We ran WC on OPb₃Sn [Pm-3m] and found that its density of states within about 0.4 eV of the Fermi level is 0.325 states/eV per atom.
We ran optPBE-vdW on AgCaSr [Cmcm] and found that its density of states within about 0.4 eV of the Fermi level is 0.913 states/eV per atom.
We ran GGA-PBEsol on AsLuNSc [P2/m] (SL with (m, n) = (1, 1)) and found that its density of states within about 0.4 eV of the Fermi level is 0.289 states/eV per atom.
When MoN₂TiV₂ [Imm2] is calculated with r²SCAN+rVV10, the density of states within about 0.4 eV of the Fermi level is 0.619 states/eV per atom.
When GeRuTa [Pnma] is calculated with WC, the density of states within about 0.4 eV of the Fermi level is 0.612 states/eV per atom.
When Ir₅Ti₆W [Cmmm] is calculated with HISS, the density of states within about 0.4 eV of the Fermi level is 0.484 states/eV per atom.
We ran DFT-LDA on Ir₂Rh₂Y₃Zr [P4mm] (SL with (m, n) = (2, 2)) and found that its density of states within about 0.4 eV of the Fermi level is 0.545 states/eV per atom.
When 2H-tantalum disulfide is calculated with HISS, the density of states within about 0.4 eV of the Fermi level is 0.528 states/eV per atom.
We ran vdW-DF-cx on C₂Hf₂Si₂TiZr [Pm] (SL with (m, n) = (1, 1)) and found that its density of states within about 0.4 eV of the Fermi level is 0.362 states/eV per atom.
We ran DFT-LDA on hexagonal vanadium diboride and found that its density of states within about 0.4 eV of the Fermi level is 0.407 states/eV per atom.
When AlTa₄TiW₂ [P4/mmm] (SL with (m, n) = (2, 2)) is calculated with r²SCAN+SOC, the density of states within about 0.4 eV of the Fermi level is 0.881 states/eV per atom.
When Al₂Bi₂Sn [I4/mmm] is calculated with MS-PBEl, the density of states within about 0.4 eV of the Fermi level is 0.519 states/eV per atom.
We ran HSE on As₂CuLaNaNi [P3m1] (SL with (m, n) = (1, 1)) and found that its density of states within about 0.4 eV of the Fermi level is 0.320 states/eV per atom and its highest zone-centre vibration of the computed cell is 228.0 cm⁻¹.
We ran r²SCAN+rVV10 on MoP [P63/mmc] and found that its density of states within about 0.4 eV of the Fermi level is 0.398 states/eV per atom.
We ran HSE on LiNaS₄Ti₂ [P2/m] (SL with (m, n) = (1, 1)) and found that its density of states within about 0.4 eV of the Fermi level is 0.397 states/eV per atom.
We ran optB88-vdW on CoGe₄PdPt₆ [Pm] and found that its density of states within about 0.4 eV of the Fermi level is 0.362 states/eV per atom.
When BPd₂ [Pnnm] is calculated with mBEEF, the density of states within about 0.4 eV of the Fermi level is 0.254 states/eV per atom.
We ran HSE on CdPSb [R3m] and found that its density of states within about 0.4 eV of the Fermi level is 0.324 states/eV per atom.
We ran BEEF-vdW on CrFePt₂ [Pmm2] (remark: not the ground state) and found that its density of states within about 0.4 eV of the Fermi level is 1.074 states/eV per atom, its spin polarisation near the Fermi level is 0.08 % and its largest spin moment on one atom is 3.118 μB.
We ran r²SCAN on MoAu3 [I4/mmm] and found that its density of states within about 0.4 eV of the Fermi level is 0.692 states/eV per atom, its spin polarisation near the Fermi level is 26.69 % and its largest spin moment on one atom is 2.292 μB.
We ran GGA-PBEsol on LuY [P-6m2] (SL with (m, n) = (1, 1)) and found that its density of states within about 0.4 eV of the Fermi level is 1.567 states/eV per atom.
We ran WC on Al₄Mg₄SiZn [Pmmm] (SL with (m, n) = (1, 1)) (remark: doubtful) and found that its density of states within about 0.4 eV of the Fermi level is 0.373 states/eV per atom.
When In₃Ni₂ [P-3m1] is calculated with LAK, the density of states within about 0.4 eV of the Fermi level is 0.311 states/eV per atom.
When Ge₂LuMn₂Ru₂ScSi₂ [P2] (SL with (m, n) = (2, 2)) is calculated with GGA-PBEsol, the density of states within about 0.4 eV of the Fermi level is 0.493 states/eV per atom, the spin polarisation near the Fermi level is -8.92 % and the largest spin moment on one atom is 2.587 μB.